Calculated properties

- Ta3IrRh2 (space group P4/mmm): r²SCAN unit cell dimension a 2.862 Å, c 11.49 Å, calculated density 16.59 g/cc, mean nearest-neighbour (NN) spacing 2.784 Å, shortest interatomic distance d_min 2.777 Å
- vacancy-ordered double perovskite Cs2TeI6, I-site S, 1-in-24 replacement: r²SCAN unit cell dimension a 11.84 Å, average nearest-neighbor distance at the doped site 2.282 Å, per-atom volume change ΔV/V_0 -1.483 %
- InGa3N4 (space group P3m1), Sn substituting for Ga (site 3 of 6), 1 in 18: r²SCAN unit cell dimension a 3.285 Å, c 21.58 Å, ⟨d⟩ from the doped site to its 4 NNs 2.088 Å, per-atom volume change ΔV/V_0 1.808 %
- Ir7Ni (space group Fm-3m), Ir-site Ru (next to 12 Ir), 1-in-28 replacement: r²SCAN unit cell dimension a 7.630 Å, ⟨d⟩ from the doped site to its 12 NNs 2.689 Å, per-atom volume change ΔV/V_0 -0.178 %
- MgVGaO4 (space group Imma): r²SCAN unit cell dimension a 5.810 Å, b 5.871 Å, c 8.393 Å
- FeCoNiAl (space group F-43m), Mn substituting for Co, 1 in 8: GGA-PBEsol unit cell dimension a 5.656 Å, ⟨d⟩ from the doped site to its 8 NNs 2.458 Å, per-atom volume change ΔV/V_0 0.247 %
- Magnéli phase Ti5O9, Ti-site La (site 6 of 6), 1-in-10 replacement: r²SCAN unit cell dimension a 5.704 Å, b 7.289 Å, c 8.748 Å, ⟨d⟩ from the doped site to its 6 NNs 2.333 Å, per-atom volume change ΔV/V_0 6.413 %
- MgTi5N6 (space group C2/m), Sn substituting for Ti (site 1 of 3), 1 in 15: r²SCAN unit cell dimension a 5.222 Å, b 9.054 Å, c 5.220 Å, ⟨d⟩ from the doped site to its 6 NNs 2.152 Å, per-atom volume change ΔV/V_0 2.047 %